We ran DFT-PBEsol on tetragonal Nb5Fe [P4/mmm] and found that its density of states within about 0.4 eV of the Fermi level is 0.987 states/eV per atom, its spin polarisation near the Fermi level is 6.37 % and its largest spin moment on one atom is 0.960 μB.